Calculated properties

Task: estimate the r2SCAN+rVV10 result for (2,4-dimethylpentadienyl)(ethylcyclopentadienyl)ruthenium adsorbed on a full inhibitor layer of acetic acid (bound by AcOH + OH* → C2H3O2* + H2O; 3.4 per nm²), less one molecule per cell, on amorphous SiO<sub>2</sub> with 4.1×10¹⁴ OH/cm² (1.45 nm² supercell) (remark: not checked against measurements; one patch of a glass that a learned potential made; the slab has a lower form).
Answer: non-dissociative adsorption energy (negative if bound) -0.77 eV